Ru (elemental ruthenium) (P63/mmc), atomic F adsorbate on the (0001)-oriented surface, close-packed type A step with a fourfold microfacet, unreconstructed (01-19) vicinal slab, step types alternating between A and B, terraces of mean width 10.5 Å, 8.1 Å of step length per F atom, step-bound F in the fcc position forming bonds to Ru atoms, 2 in the terrace and 1 at the foot of the step
functional: PBEsol
remark: not checked against measurements; on a coarse k-mesh; may be a saddle
relative energy (lowest-energy step site set to zero): 0.72 eV

Cu (Fm-3m), adsorbed atomic Cl on the (111) surface, unreconstructed, with the A step (close-packed, with a square microfacet), on the vicinal (557) surface with terraces 12.4 Å wide, one Cl per 7.6 Å of step, with Cl at the step, in an hcp hollow, bonded to 2 Cu of the terrace and 1 Cu of the step's foot
functional: PBEsol
remark: not checked against measurements; on a coarse k-mesh; may be a saddle
relative energy (lowest-energy step site set to zero): 0.46 eV

Rh (metallic rhodium) (Fm-3m), atomic O adsorbate on the (111)-oriented surface, non-reconstructed (332) vicinal, 12.3 Å terraces separated by close-packed type-B steps with triangular microfacets, O at the step in 1-fold coordination with edge Rh, O–O spacing 8.0 Å along the step
functional: PBEsol
remark: not checked against measurements; on a coarse k-mesh; may be a saddle
relative energy (lowest-energy step site set to zero): 1.13 eV

Ag (metallic silver) (Fm-3m), atomic S adsorbate on the (111)-oriented surface, S adsorbed at the close-packed B step (triangular microfacet) of unreconstructed stepped (332) with 13.2 Å wide terraces, coordinated to 1 edge, 1 terrace and 2 step-base Ag, one adsorbate every 8.6 Å along the step
functional: PBEsol
remark: not checked against measurements; on a coarse k-mesh; may be a saddle
relative energy (lowest-energy step site set to zero): 0.32 eV

Ni (Fm-3m), adsorbed atomic S on the (111) surface, unreconstructed, with the B step (close-packed, with a triangular microfacet), on the vicinal (332) surface with terraces 11.3 Å wide, one S per 7.3 Å of step, with S at the step, bonded to 1 Ni of the step's edge
functional: PBEsol
remark: not checked against measurements; on a coarse k-mesh; may be a saddle
relative energy (lowest-energy step site set to zero): 2.20 eV